First-principles data

ZnO, Ag_Zn–Si_Zn center, C1-symmetric defect with net charge +1 by HSE06 at r2SCAN's lattice => average Si–O bond length over 4 bonds to the defect Si 1.652 Å
cubic Y2O3 in Ia-3, Ge on Y's site next to Si on Y's site, charge +2, C1 symmetry by RPBE at r2SCAN's lattice => average Si–O bond length over 4 bonds to the defect Si 1.697 Å